First-principles data

Ti7LuN8 [#225] | r²SCAN | formation energy: -1.9 eV per atom
Ba2SrMg2Cu2P4 [P-3m1] | HSE06 | formation energy: -1.0 eV per atom
Pt5La [#191] | r²SCAN | formation energy: -0.8 eV per atom
GaRhNi8 [#65] | PBEsol | formation energy: -0.1 eV per atom
Al13LiNa2Te20 [#1] | r²SCAN | formation energy: -0.6 eV per atom
CsLaY2F10 [I4/mmm] | r2SCAN+rVV10 | formation energy: -4.3 eV per atom
AlGaSe3 [#159] | r2SCAN+rVV10 | formation energy: -0.8 eV per atom
Ru2Eu3H10 [#115] | r²SCAN | formation energy: -0.4 eV per atom
Pt8Ca [#139] | r²SCAN | formation energy: -0.3 eV per atom
Bi4Al2AgZr8N4 [#6] | r²SCAN | formation energy: -0.9 eV per atom
GaZn2AgSe4 [#121] | r2SCAN+rVV10 | formation energy: -0.7 eV per atom
AlBePSe [#156] | r2SCAN+rVV10 | formation energy: -0.8 eV per atom
Nb8SnSr3O24 [#5] | r²SCAN | formation energy: -2.9 eV per atom
Ti3MgC2N2 [#166] | r²SCAN | formation energy: -1.3 eV per atom
VTi4N5 [#87] | r²SCAN | formation energy: -1.8 eV per atom
CaPdBi [Pnma] | r²SCAN | formation energy: -0.8 eV per atom
La3GeC [#62] | r²SCAN | formation energy: -0.5 eV per atom
CO2P2F10 [#166] | r2SCAN+rVV10 | formation energy: -2.5 eV per atom
tulameenite (CuPt2Fe) | r²SCAN | formation energy: -0.3 eV per atom
ScYBaO4 [#62] | r²SCAN | formation energy: -3.6 eV per atom
Ni5Cu2Zn6 [I-43m] | r²SCAN | formation energy: -0.1 eV per atom
ZrGe2O6 [#162] | r²SCAN | formation energy: -2.4 eV per atom
monoclinic Cu2SiS3 [Cc] | r2SCAN+rVV10 | formation energy: -0.6 eV per atom
hexagonal ZrO | PBEsol | formation energy: -2.8 eV per atom
AsTe2 [#5] | r2SCAN+rVV10 | formation energy: 0.0 eV per atom
LaCaKF6 [#63] | r²SCAN | formation energy: -4.1 eV per atom
W6Ti4O25 [#65] | r2SCAN+U | formation energy: -2.6 eV per atom
ThCr7Ba8F48 [#148] | HSE06 | formation energy: -3.3 eV per atom
Fe5Ga3 [Cmmm] | r²SCAN | formation energy: -0.1 eV per atom
ordered ScAs0.5P0.5 [#166] | PBEsol | formation energy: -1.5 eV per atom
Cu3Ir2Ge2 [#72] | r²SCAN | formation energy: 0.0 eV per atom
Sn2InCd4Li8SbTe16 [#6], non-spin-polarized | r2SCAN+rVV10 | formation energy: -0.6 eV per atom